Computed values

Calculations on the gas-phase dissociative ionization e⁻ + P(iPr)Cl2 → P(iPr)Cl⁺ + Cl + 2 e⁻ with CCSD(T)//ωB97X-D3(BJ) (remark: not checked against measurements) yield a thermodynamic energy threshold E_thr at 0 K of 11.39 eV.
With r2SCAN, we obtain for a Ga atom (bonded to 4 O; 3.40 Å from the defect) at interstitial H (charge +1; as a hydroxyl; nearest metals Zn at 2.5 Å, Zn at 2.6 Å, In at 2.6 Å, In at 2.6 Å and In at 2.8 Å) in amorphous multicomponent oxide with In, Ga and Zn cations in a mole ratio of 5:1:6 (remark: such values missed their lab check; a learned potential made the glass) a gallium-71 quadrupolar coupling C_Q of 22.9 MHz and a quadrupole asymmetry parameter η of 0.27.